Calculated properties

ωB97X-D3(BJ) run on gaseous BeF, name: beryllium monofluoride finished: Hirshfeld charge on the Be atom = 0.29 e, Hirshfeld charge on the F atom = -0.29 e, Hirshfeld spin population on the Be atom = 0.98, Hirshfeld spin population on the F atom = 0.02